Calculated properties

La2Pt4GaSn3 in No. 115 | r2SCAN meta-GGA | volume 22.0 Å³ per atom
Li2PbNpCl8 in No. 2 | r²SCAN+rVV10 | volume 26.9 Å³ per atom